At the PBE level, MnCoB8 in P2/m (+3% isotropic strain within the (001) plane) shows a density of states within about 0.2 eV of the Fermi energy of 0.355 states/eV per atom, a spin polarization P close to the Fermi level of 3.17 %, a largest atomic spin magnetic moment of 0.600 Bohr magnetons, an elastic strain energy of 18.59 meV atom⁻¹ and an avg. in-plane stress (+ = tension) of 13.22 GPa.